VLiSiO₄ in P4₁22, tetragonal was studied in r2SCAN+U, where its largest local moment equals 1.49 Bohr magnetons, its net magnetization equals 0.00 T and its magnetic energy difference ΔE = E_other − E_FM (lowest-energy other order) equals -83 meV per magnetic atom.
TaNbC2 in R-3m was studied in DFT-r2SCAN, where its heat of formation equals -0.67 eV/atom.
Within r2SCAN+rVV10, Y2Co2Se5 in P-1 is found to have a mass density of 5.20 g/cm3, an E_hull (compound itself excluded from the hull) of 96 meV per atom, an E_coh of 4.83 eV/atom and a D(E_F) of 0.22 per eV per atom.
Within DFT-r2SCAN, GaCu₂Ba₃ in C2/m, monoclinic is found to have a heat of formation of -0.18 eV/atom.
Ti₅As₂ in Pnma, orthorhombic was studied in r2SCAN+rVV10, where its average volume per atom equals 16.1 Å^3/atom.
Within DFT-r2SCAN, Sc₃O₅ in C2/c, monoclinic is found to have an average volume per atom of 11.9 Å^3/atom.
the (100) BiAuRb₂ surface in Cmcm, orthorhombic was studied in DFT-r2SCAN, where its ionisation energy equals 1.74 eV.
Within DFT-r2SCAN, Y2TaO5 in Immm is found to have an average volume per atom of 13.5 Å^3/atom.
CaFeIn3O4 in Pmmn was studied in DFT-r2SCAN, where its heat of formation equals -1.54 eV/atom.
SrMnFe4O8 in P-31m was studied in r2SCAN+U, where its calculated E_g^dir equals 2.35 eV.
Within DFT-r2SCAN, NiCuSi2 in Pmc21 (no spin) is found to have a mass density of 5.78 g/cm3, an E_coh of 4.61 eV/atom and a D(E_F) of 0.348 per eV per atom.
Ir₃Cr₂Ti in Cmmm, orthorhombic was studied in DFT-r2SCAN, where its total magnetic moment per atom equals 0.00 μ_B/atom.
FeCN₃H₆S₂ in C2/m, monoclinic was studied in derived from the RPA on the spins' coupling (on r2SCAN+U's orbitals), where its RPA stabilization energy of the lowest antiferro- or ferrimagnetic order over FM equals 571 meV per magnetic atom.
WNiSiO₆ in P1, triclinic was studied in r2SCAN+U, where its total magnetic moment per atom equals 0.00 μ_B/atom.
NbCr₄Ni₃O₁₂ in P1, triclinic (start: HSE06) was studied in DFT (HSE06), where its HSE06 starting-point band gap for G0W0 equals 2.09 eV.
Within DFT-r2SCAN, the (130) surface of CNCl in Pmmn is found to have a surface energy of 0.04 J m-2.